Formula & Symmetry & System & Functional & Remark & Result \\
\hline
MoRu & No. 51 & on the lattice of MoPt & r2SCAN & - & density of states within about 0.2 eV of the Fermi level 1.331 states/eV per atom \\
KAgAsCl$_6$ & No. 5 & - & optB88-vdW & doubtful: the average over energy may be far from the value at the Fermi level itself, and can even change the other way & density of states within about 0.2 eV of the Fermi level 0.568 states/eV per atom \\
La3GaO & Pm-3m & - & HSE06 & - & density of states within about 0.2 eV of the Fermi level 0.337 states/eV per atom \\
Pt$_5$InGa & No. 123 & - & TM & - & density of states within about 0.2 eV of the Fermi level 0.697 states/eV per atom \\
CrMn$_2$Ni & No. 123 & +1.5% uniaxial strain along [100], other dimensions held & optPBE-vdW & doubtful & density of states within about 0.2 eV of the Fermi level 0.888 states/eV per atom; mean Fermi velocity 2.182 10⁵ m/s; spin polarisation near the Fermi level -47.79 %; largest spin moment on one atom 2.772 μB; energy relative to the unstrained cell 1.320 meV/atom; uniaxial stress, positive in tension 2.497 GPa \\
ordered Ge$_{0.25}$Si$_{0.75}$ & No. 148 & -0.5% uniaxial strain along [0001] & optB86b-vdW & - & density of states within about 0.2 eV of the Fermi level 0.106 states/eV per atom \\
ordered GeS$_{1.5}$Te$_{0.5}$ & No. 156 & - & r²SCAN+rVV10+SOC & - & density of states within about 0.2 eV of the Fermi level 0.337 states/eV per atom \\
Sc$_3$Se$_2$Te$_2$ & No. 12 & - & WC & - & density of states within about 0.2 eV of the Fermi level 0.424 states/eV per atom \\
Mo$_7$Ir & No. 200 & on the lattice of Ta7Ir & PBEsol & doubtful & density of states within about 0.2 eV of the Fermi level 0.849 states/eV per atom \\
BaSr$_2$Mg & No. 99 & - & MS2 & - & density of states within about 0.2 eV of the Fermi level 1.141 states/eV per atom; mean Fermi velocity 2.569 10⁵ m/s \\
BaSr$_3$Pd & No. 107 & - & SCAN+rVV10 & - & density of states within about 0.2 eV of the Fermi level 0.664 states/eV per atom \\
Co$_4$Si & No. 87 & -0.5% uniaxial strain along [001] & PBEsol & - & density of states within about 0.2 eV of the Fermi level 1.307 states/eV per atom; spin polarisation near the Fermi level -44.57 %; largest spin moment on one atom 1.081 μB; energy relative to the unstrained cell 0.135 meV/atom; uniaxial stress, positive in tension -0.965 GPa \\